Simulation summary

| crystal | system | theory | remark | change in adsorption energy from the clean surface (positive if weaker) [eV] |
|---|---|---|---|---|
| H2 adsorbed on Rh(111) precovered with 9.9 O per nm² | 1.01 nm² cell | RPBE//rev-vdW-DF2 | the same calculation in rev-vdW-DF2 missed its lab check on clean surfaces; it may split as it lands; the search may have missed a lower arrangement of the layer; it binds differently on the clean surface | 0.24 |